Q: What does PBEsol give for CdMgLi2As2 (P-4m2, No. 115)?
A: The average electron effective mass is 0.08 m_0.

Q: What does HSE06 give for NbTaAu2Ag4S8 (P-4m2, No. 115) (biaxial ε_∥ = -2%, (001) plane)?
A: The lowest q = 0 optical phonon frequency ν_opt (minus sign if imaginary) is 15.56 cm-1.

Q: What does PET-OMat-S (machine-learned potential) give for Ga5IrZr (P4/mmm, No. 123)?
A: The isotropic shear modulus μ (Hill approximation) is 48.40 GPa, the Hill-averaged Young's modulus is 126.5 GPa, the c11 is 181.3 GPa, the c12 is 57.80 GPa, the c13 is 77.07 GPa and the c33 is 197.6 GPa.

Q: What does rVV10 give for TiSe2Br2 (C2/m, No. 12)?
A: The hole effective mass m_h* harmonically averaged over directions is 1.801 m_0, the isotropic shear modulus μ (Hill approximation) is 14.03 GPa, the Hill-averaged Young's modulus is 35.88 GPa and the VRH Poisson's ratio is 0.279.

Q: What does HSE06 give for AlSc3O (Pm-3m, No. 221) (remark: doubtful: it includes the strain energy of another functional's geometry)?
A: The formation energy from the elements is -1.5 eV per atom.

Q: What does HSE12s+SOC give for ordered In1.5Al0.5Se3 (R3, No. 146) (using the In3AlS6 cell parameters)?
A: The calculated smallest direct gap is 2.047 eV.

Task: estimate the PBEsol result for Nb3As (Pm-3n, No. 223).
Answer: mean density of states in a window of roughly ±0.2 eV centred on E_F 0.573 states/eV per atom

Q: What does HSE06 give for Rh3CaSiGe (P-6m2, No. 187)?
A: The mean atomic volume is 16 A^3/atom.